Simulation summary

When hexagonal MnCoGe (space group #194) (under uniaxial strain of +3% in the [11-20] direction) is calculated with hybrid DFT (HSE06), the volume is 13.5 Å³ per atom.